Simulation summary

When a (100) slab of BiPd<sub>3</sub> (#51) (film 21.1 angstroms in thickness) is calculated with r²SCAN, the electronic DOS in a window of about ±0.2 eV centered on the Fermi energy is 0.469 states/eV per atom. We ran r²SCAN on a (100) slab of B<sub>2</sub>CNiRhY (#119) (film 7.2 angstroms in thickness) and found that its electronic DOS in a window of about ±0.2 eV centered on the Fermi energy is 0.307 states/eV per atom. We ran r²SCAN on FLi<sub>3</sub>Te (#221) and found that its mean atomic volume is 14.6 A^3/atom. We ran HSE06 on a hydrogen-on-oxygen substitution in OZr<sub>3</sub> (#182) (substituted fraction x = 1/6) and found that its electronic DOS in a window of about ±0.4 eV centered on the Fermi energy is 0.500 states/eV per atom. When Al substituting for Co in HfCo2Ga (P4/mmm) (1 in 16) is calculated with HSEsol (remark: doubtful: the average over energy may be far from the value at the Fermi level itself, and can even change the other way), the electronic DOS in a window of about ±0.4 eV centered on the Fermi energy is 0.345 states/eV per atom. When a (101) slab of GaSiZr<sub>4</sub> (#124) (film 6.2 angstroms in thickness) is calculated with r2SCAN+SOC, the work function is 3.41 eV. We ran MS0 on a (110) slab of Pt<sub>4</sub>Sn (#87) (film 8.9 angstroms in thickness) and found that its work function is 4.99 eV. When NbSe<sub>3</sub> (#11) is calculated with PBEsol+DMFT, the largest paramagnetic-state d-shell local moment at long times is 0.113 Bohr magnetons, the maximum equal-time d-shell moment is 1.680 Bohr magnetons and the QP mass enhancement is 1.085. We ran r²SCAN on Ti substituting for Zr in Zr2Co (I4/mcm) (1 in 16) and found that its unit-cell edge length a is 6.274 Å, its c-axis lattice parameter is 5.531 Å, its average distance from the dopant site to its 15 nearest neighbors is 3.117 Å and its relative change in volume per atom is -1.288 %. When CdCuPt<sub>2</sub>Sc<sub>4</sub> (#12) is calculated with r2SCAN+SOC, the mean atomic volume is 18.3 A^3/atom. We ran r²SCAN on an atomically thin sheet of CdO<sub>8</sub>Sn<sub>7</sub> (#25) (thickness of 2 layers) (remark: doubtful) and found that its electron affinity χ is 4.42 eV. We ran r2SCAN+rVV10 on a neutral missing tantalum atom (next to 8 W) in RuTa<sub>4</sub>W<sub>3</sub> (#47) (32-atom supercell, elemental reference states) and found that its formation enthalpy is 5.70 eV.